DFT results

formula & system & theory & conduction band minimum below the vacuum level [eV] \\
\hline
Ge$_4$H & freestanding sheet, outermost H replaced by Br & WC & 4.89 \\